## interfacial O at coincident Cu(001)/TiN(001), 1 solute per 0.83 nm², 13:9 surface unit cell match, twist angle 33.7°, TiN strain 1.5% and 1.5%
GGA-PBEsol results
remark: not checked against measurements; an idealized interface, with no sites tried inside the TiN
solute trapping energy at the most stable trap site relative to an interstitial site in bulk Cu, negative if trapped: -1.93 eV

## gaseous PMe2(OtBu), name: (tert-butoxy)dimethylphosphine
ωB97M-V//ωB97X-D3(BJ) results
E(cation//cation) − E(cation//neutral): -0.78 eV

## dissociation step O2(a) → 2 O(a) over Rh(111) with an adlayer of 3.0 CH2CHCH2 per nm², 1.01 nm² surface supercell
harmonic transition-state theory on r2SCAN+rVV10//rev-vdW-DF2 results
remark: the same calculation in rev-vdW-DF2 missed its lab check on clean surfaces' barriers; any barrier to entering the layer is left out; the slab's lower magnetic state isn't used
base-10 logarithm of the reaction probability per incident gas molecule at 300 °C, if not blocked by the layer: 0.0

## gas-phase electron-impact dissociative ionization PtBr2(CO) + e⁻ → Br⁺ + PtBr(CO) + 2e⁻
PBE0-D3(BJ)//ωB97X-D3(BJ) results
remark: not checked against measurements; includes a large, rough spin-orbit shift
0 K thermochemical limit for the reaction: 13.96 eV

## Si (silicon), Sb–B complex (Sb_Si–B_Si), charge 0, C3v symmetry, local vibrational mode: the 2nd highest of 2
r²SCAN results
remark: less sure, as it changed much in a smaller cell
¹¹B→¹⁰B isotope shift of the harmonic frequency for the defect's B atom: 19.8 1/cm

## C11b MoSi2(110)/C11b MoSi2(110) interface containing 11.3 × 10¹⁴ N atoms/cm², bottom-to-top order, close-packed directions parallel
r²SCAN results
remark: this method missed its lab check; an idealized interface; the parted faces rebuild; a lower structure may exist
work of separation W_sep at the weakest plane: 1.98 J/m2

## monoclinic zirconia in P2_1/c, vacancy–Cl complex (V_O–Cl_O), charge -2, spin 1/2, on the O site with 4 Zr at a mean 2.21 Å and the O site with 3 Zr at a mean 2.09 Å, about C1 symmetry, nucleus: Zr with 5 O at 2.13 to 2.45 Å and 1 Cl at 2.41 Å, 3.19 Å from the atom with the most spin
HSE results
spin density integrated over the atom's Voronoi cell: 0.207 electrons
spin-up minus spin-down s occupation in the atom's PAW sphere: 0.016 electrons
atomic p spin population ρp (PAW sphere): 0.002 electrons
d-orbital spin population in the atom's PAW sphere: 0.123 electrons

## gas-phase ion-pair formation e⁻ + Ta(allyl)Cl4 → TaCl4⁻ + allyl⁺ + e⁻
PBE0-D3(BJ)//ωB97X-D3(BJ) results
remark: not checked against measurements; a ground state's spin is unsure
0 K thermochemical limit for the reaction: 8.24 eV

## amorphous indium gallium zinc oxide with an atomic ratio of In:Ga:Zn = 4:1:1, O atom (bonded to 3 In and 1 Ga; 2.82 Å from the defect) at an O vacancy holding one H (charge +1; as H on metal; the missing O was bonded to 2 In and 2 Ga; nearest metals Ga at 1.8 Å, Ga at 2.0 Å, In at 2.3 Å, In at 2.4 Å and Ga at 3.4 Å)
LAK on r2SCAN geometries results
remark: such values missed their lab check; a learned potential made the glass
C_Q(¹⁷O): 1.76 MHz

## self-trapped holes (a peroxide at charge +2) in amorphous InGaZnO4 of low density (5.53 g/cm³), mean over sites at the top of the valence band, Fermi level at the conduction band minimum, against the perfect film
HSE results
remark: a learned potential made the glass; not checked against measurements, and a related check on crystals missed
energy of formation for charge state +2: 3.56 eV

## polar orthorhombic (Pca21) Hf0.5Zr0.5O2 with La on 18.8% of the cation sites and compensating vacancies on 4.69% of the O sites, stress-free, Hf13Zr13La6O61 SQS supercell, one configuration
DFT-LDA results
remark: not checked against measurements; the polar phase is strongly distorted
a lattice parameter: 5.235 Å
b-axis lattice parameter: 5.093 Å
cell length c: 5.150 Å

## otherwise clean (10-10)-oriented Al0.25Ga0.75N surface, reaction H* + H* → H2(g) (recombinative desorption) at two bonded surface atoms (Ga-H and N-H), surface cell area 1.29 nm²
r2SCAN+rVV10 results
remark: not checked against measurements; one random arrangement of the alloy
overall reaction energy, products separated: 1.97 eV
pre-desorption reaction energy (to adsorbed products): 1.80 eV
product desorption energy: 0.17 eV

## F in place of one Mo atom 2.3 Å below the stepped Mo(321) surface, F relaxes off the site
BEEF-vdW on rescaled rev-vdW-DF2 geometries results
remark: the same calculation in rev-vdW-DF2 missed its lab check on pure metals
formation energy of substitutional F on the Mo site relative to HF(g) − 1/2 H2(g) and Mo(s): 3.56 eV
segregation energy E_seg with respect to the same type of site at a depth of 4.0 Å (negative if this site is favoured): -0.26 eV

## amorphous SiO2 surface with an OH density of 4.1 nm⁻², bis(2,4-dimethylpentadienyl)ruthenium adsorbed on a full inhibitor layer of bis(dimethylamino)dimethylsilane (bound by SiMe2(NMe2)2 + H* → SiC4H12N* + C2H7N; 2.1 per nm²), 1.45 nm² surface unit cell
r2SCAN+rVV10 results
remark: one patch of a glass that a learned potential made; the slab has a lower form
closest approach of the molecule's H to any surface O atom: 2.53 Å
z-position of the precursor Ru relative to the top heavy atom of the undisturbed layer: 1.3 Å
net QTAIM (Bader) charge of the adsorbed species: 0.01 e

## one Sn atom on suspended single-layer 1H-MoTe2 with one O substituting for Te on the upper side, initial adsorption site, atom arriving from below
r2SCAN+rVV10 results
Bader charge of Sn: 0.15 e
Hirshfeld moment on Sn: 1.35 μB
net spin magnetization: 2 μB
d_min(Sn–Te): 2.83 Å

## Cu in Fm-3m, interstitial O, under 1 bar of O2, if no compound forms
PBEsol on rescaled r2SCAN geometries results
remark: the same calculation in r2SCAN missed its lab check on heats of solution
log₁₀ solubility of O (O/host atomic ratio) at 100 °C: -8.1
log₁₀ solubility of O (O/host atomic ratio) at 400 °C: -6.6
log₁₀ solubility of O (O/host atomic ratio) at 800 °C: -5.8

## monoclinic hafnium oxide, P substituting for O, charge 0, spin 1/2, on the O site with 3 Hf at a mean 2.08 Å, about C1 symmetry, nucleus: P with 4 Hf at 2.42 to 2.78 Å and 3 O at 2.59 to 2.76 Å, part of the defect and with the most spin
PBEsol on HSE06 geometries results
remark: this charge is never the stable one; the isotropic part lacks core polarization; in a test radical the isotropic part was over 25% off the all-electron value
isotropic hfcc a(³¹P): 132 MHz
axial hyperfine parameter b of phosphorus-31 (with A∥ = a + 2b): 219 MHz

## clean NiAl(110), surface Al atom (bonded to 6 Ni and 2 Al, and to N of the adsorbate; 0.2 Å above the adsorbate-free surface's top heavy atom) beside intact adsorbed NH3, coverage = 1.08/nm2
r2SCAN ΔSCF on r2SCAN+rVV10 geometries results
remark: its lab check passed, but had no case like this
Al 2p3/2 core-level shift with respect to the substrate line: 0.37 eV
initial-state part of BE(Al 2p3/2) − BE(substrate Al 2p3/2): 0.45 eV
final-state (screening) contribution to the Al 2p3/2 binding energy shift from the substrate line: -0.08 eV

## methyl-terminated OSG (SiCOH) with Me/Si = 1.0 (Si22C22O33H66 cell), sampled over 5 simulation boxes of 143 atoms
r2SCAN+rVV10 results
remark: the glass is a bond-switching model
density: 1.49 g/cm³

## clean Co(0001), inhibitor layer of acetylacetone (enol) (bound by Hacac → C5H7O2* + ½ H2), 1.47 nm² surface unit cell
r2SCAN+rVV10 results
remark: this method missed its lab check on layers' densities and losses
saturated surface coverage, with filling stopped when sites run out or the energy gain per further molecule is more than 0.9 eV below that of the first: 2.7 molecules per nm²

## GaN (gallium nitride), Pt substituting for Ga, net spin moment: 2 μB for charge +1, 3 μB for charge 0
HISS results
offset ΔQ of the potential energy curve minima for charge states +1 and 0: 1.61 amu^½ Å
maximum displacement of any atom between the q = +1 and q = 0 geometries: 0.18 Å

## amorphous indium gallium zinc oxide with an atomic ratio of In:Ga:Zn = 10:1:1, O atom (neighbours In at 2.09 Å (which has 5 O), In at 2.13 Å (4 O), Zn at 2.17 Å (4 O), In at 2.39 Å (5 O); 1.39 Å from the defect) at an O vacancy (charge +2; the missing O was bonded to 4 In; nearest metals In at 2.1 Å, In at 2.4 Å, In at 2.6 Å, In at 2.6 Å and Zn at 3.4 Å)
LAK ΔSCF on r2SCAN geometries results
remark: not checked against measurements; a learned potential made the glass; without the cell's charged background, about 0.2 eV higher per unit of positive charge
O 1s binding energy relative to the average for oxygen in the defect-free film: 1.16 eV

## Ru(0001) with 8.9 O/nm² on the terrace, etch step *RuO2 + *O → RuO3(g) (the Ru is an adatom, and takes O from the terrace), surface unit cell of 1.01 nm²
r2SCAN+rVV10 results
atomic charge of the reacting O atom at the transition state from Bader analysis: -0.89 e

## Pt (platinum) in Fm-3m, unsupported (111) film with a thickness of 1.36 nm, made, 6-layer slab
GGA-PBEsol results
remark: this method missed its lab check on elements' work functions
electron work function: 5.87 eV

## bixbyite indium oxide in Ia-3, Cr substituting for In, In site with 6 O ligands, mean bond length 2.18 Å, net spin moment 2 μB when the charge is +1 and 3 μB when it is 0, metastable geometry at charge +1
HSE06 + one-dimensional multiphonon theory results
remark: other routes probably dominate; depends on where the coupling is taken; such values missed their lab check badly, and real capture can be far faster
direct multiphonon electron capture cross-section at 300 K, charge state +1: 1.7e-17 cm²
direct multiphonon electron capture cross-section at 150 K, charge state +1: 2.2e-17 cm²
direct multiphonon electron capture cross-section at 450 K, charge state +1: 1.8e-17 cm²
electron capture coefficient Cn at 300 K by direct multiphonon capture, initial charge state +1: 4.2e-10 cm³/s
Ea of the electron capture cross section around 300 K, defect initially in charge state +1: 0.00 eV

## Cu native-oxide surrogate, Cu2O(100) with 5.6 bridging OH per square nanometer, H2O adsorbed on a full inhibitor layer of butanethiol (bound by BuSH + OH* → C4H9S* + H2O; 5.6 per nm²), 1.43 nm² surface unit cell
r2SCAN+rVV10 results
difference in cell dipole moment, after minus before adsorption (positive if its positive end points outward): 0.19 e Å
ZPE correction to E_ads: 0.03 eV
harmonic adsorption entropy at 250 °C and 1 bar: -88 J/(mol K)

## amorphous indium-gallium oxide (1:1 In:Ga), Ga atom (bonded to 4 O; to 5 O without the defect; 2.51 Å from the defect) at an O vacancy (charge +2; the missing O was bonded to 2 In and 1 Ga; nearest metals Ga at 2.5 Å, In at 2.5 Å, In at 2.6 Å, Ga at 2.7 Å and In at 3.4 Å)
HSE06 on r2SCAN geometries results
remark: such values missed their lab check; a learned potential made the glass
NQCC C_Q for Ga-71: 17.0 MHz

## gaseous RuCpCl, name: chloro(cyclopentadienyl)ruthenium
PBE0-D3(BJ)//ωB97X-D3(BJ) results
remark: not checked against measurements
IP_vert: 7.78 eV
adiabatic ionization energy: 7.63 eV
vertical electron affinity EA_v: 0.52 eV

## MoCl2* → MoCl* + Cl* reaction on Mo3Si(110)
non-spin-polarized r2SCAN+rVV10//rev-vdW-DF2 results
remark: the same calculation in rev-vdW-DF2 missed its lab check; these minima needn't be the lowest
forward barrier height from the neighboring reactant-side minimum to the saddle point: 0.082 eV
reverse barrier height measured from the first local minimum past the saddle point: 0.164 eV

## cubic Y2O3 in Ia-3, Bi on Y's site, on the 8a site with 6 O neighbours at a mean 2.28 Å, with the pure elements as reservoirs
r2SCAN with HSE06 band edges results
remark: not checked against measurements
formation energy with the Fermi level at midgap: 6.77 eV
stable charge state q at midgap EF: 0.00 e

## (-111) HfF4, ligand transfer F* + Hhfac → hfac* + HF, which hands hfac to a top Hf atom (originally bonded to 6 F), surface unit cell of 1.78 nm²
r2SCAN+rVV10 results
remark: not checked against measurements
adsorption energy E_ads prior to reaction, with negative values for exothermic adsorption: -1.20 eV
ΔE_rxn (separated reactants → separated products): -0.63 eV
ΔE_rxn (separated reactants → adsorbed products, before desorption): -1.19 eV
E_des of the gaseous product: 0.56 eV

## gas-phase dissociation Rh(acac)(cod) → Rh(acac) + cod, acac: acetylacetonato, cod: 1,5-cyclooctadiene
r2SCAN-D4//ωB97X-D3(BJ) results
remark: not checked against measurements; a ground state's spin is unsure
BDE at 0 K: 4.17 eV